Task: estimate the DFT-r2SCAN result for the (01-11) surface of SrZr2N3 in P-3m1.
Answer: work function 2.30 eV

Q: What does DFT-r2SCAN give for a (01-12)-oriented surface of trigonal HfAl2Ge2 in P-3m1, #164?
A: The work function is 4.13 eV.

Q: What does DFT-r2SCAN give for a (0001)-oriented surface of trigonal V2Cd2C in P-3m1, #164?
A: The work function is 4.17 eV.

Q: What does DFT-r2SCAN give for the (10-10) surface of PtGa in P63/mmc?
A: The work function is 4.48 eV.

Task: estimate the DFT-r2SCAN result for a (001)-oriented surface of monoclinic KTh2S4 in P2_1/m, #11.
Answer: work function 1.24 eV

Q: What does DFT-r2SCAN give for a (130)-oriented surface of orthorhombic YHf2Re6 in Cmcm, #63?
A: The work function is 3.70 eV.

Task: estimate the r2SCAN+rVV10 result for a (111)-oriented surface of tetragonal CeTh3C4 in P4/mmm, #123.
Answer: work function 2.74 eV

Q: What does DFT-r2SCAN give for the (510) surface of Pt7Sn3 in C2/m?
A: The work function is 4.98 eV.

Q: What does DFT-r2SCAN give for a (11-21)-oriented surface of hexagonal SrPd5 in P6/mmm, #191?
A: The work function is 4.21 eV.

Task: estimate the DFT-r2SCAN result for a (210)-oriented surface of A15 Zr3Sn.
Answer: work function 3.81 eV

Q: What does r2SCAN+rVV10 give for a (110)-oriented surface of tetragonal TlInTeO6 in P-42_1m, #113?
A: The work function is 7.58 eV.

Task: estimate the DFT-r2SCAN result for a (110)-oriented surface of monoclinic Pt3Si.
Answer: work function 5.42 eV